DFT results

HSE06 (relaxed in HSE06) + transition-state theory with r2SCAN prefactors gives O vacancy in amorphous In–Ga–Zn–O with a cation ratio In:Ga:Zn of 2:1:1 (remark: a learned potential made the glass; not checked against measurements) a sample-to-sample spread (σ) of the diffusion activation energy E_a, q = +2, over 100–400 °C of 0.17 eV.